First-principles data

formula	space group	theory	CBM effective mass [m_e]
IrFe2Sr3O9	P-3m1	r2SCAN+U	1.50
MnFe2Sb2P6O24	R-3	r2SCAN+U	28.00
OsCa2Li3O6	C2/m	r²SCAN	10.00
UCu2Ba2Te5	C2/m	r2SCAN+rVV10	2.70